{"formula": "tetragonal Hf2PdAu3", "sg": "No. 99", "xc": "HSE06", "calculated bandgap energy [eV]": 0.0}
{"formula": "LiLaAg2P2", "case": "film, in (10-10) orientation,, ~15 Å thick, indexed on the ordered crystal's axes, outermost Ag replaced by Au", "xc": "HSE06", "calculated bandgap energy [eV]": 0.6}
{"formula": "rhombohedral InGe6Te8", "sg": "No. 148", "xc": "HSE12s", "calculated bandgap energy [eV]": 0.0}
{"formula": "monoclinic Ca5Au2 (001)", "sg": "No. 15", "case": "film 11.4 angstroms in thickness", "xc": "HSE12s", "calculated bandgap energy [eV]": 0.0}
{"formula": "monoclinic Na2ZnPH", "sg": "No. 11", "xc": "HSE06", "calculated bandgap energy [eV]": 2.2}
{"formula": "Al6Te5Se", "case": "sheet", "xc": "PBEsol", "calculated bandgap energy [eV]": 1.7}
{"formula": "Cu8Sn", "sg": "I4/mmm", "case": "(100) surface, 7.8 Å film", "xc": "HSE06", "calculated bandgap energy [eV]": 0.0}
{"formula": "orthorhombic ScAsTe (010)", "sg": "No. 62", "case": "film 7.8 angstroms in thickness", "xc": "r²SCAN+SOC", "calculated bandgap energy [eV]": 0.5}
{"formula": "BaLa2O2", "sg": "I4/mmm", "case": "(101) surface, 12.2 Å film", "xc": "HSE06", "calculated bandgap energy [eV]": 0.0}
{"formula": "Ni4Br5Cl3", "sg": "P1", "xc": "HSE06", "calculated bandgap energy [eV]": 2.1}
{"formula": "LaRuIn4", "case": "film, in (001) orientation,, ~15 Å thick, indexed on the ordered crystal's axes, outermost In replaced by Al", "xc": "PBEsol", "calculated bandgap energy [eV]": 0.0}
{"formula": "Cd3Zn2S5", "sg": "C2", "case": "(100) surface, 8.9 Å film", "xc": "HISS", "calculated bandgap energy [eV]": 2.7}
{"formula": "double perovskite Sr2ScNbO6 (010)", "sg": "No. 14", "case": "film 5.7 angstroms in thickness", "xc": "optPBE-vdW", "calculated bandgap energy [eV]": 2.9}
{"formula": "Ti3TaRu4", "sg": "P4/mmm", "case": "(110) surface, 6.5 Å film", "xc": "PBEsol", "calculated bandgap energy [eV]": 0.0}
{"formula": "ZrAuCu", "case": "film, in (100) orientation,, about 8 Å thick, with silver in place of the outermost gold", "xc": "HSE06", "calculated bandgap energy [eV]": 0.0}
{"formula": "rhombohedral Cs2K3CuBi2", "sg": "No. 160", "xc": "HSE06", "calculated bandgap energy [eV]": 0.9}